{"compound": "WNi12Zn3", "space_group": "P4/mmm", "system": "Co substituting for Ni (site 4 of 5), 8.33% Co", "method": "DFT-HSE06", "electronic density of states near the Fermi level (within about 0.4 eV) [states/eV per atom]": 0.290, "spin polarization near EF [%]": -33.46, "net spin magnetization integrated over the cell [μB]": 4.496, "max. atomic spin moment ms [μB]": 1.992}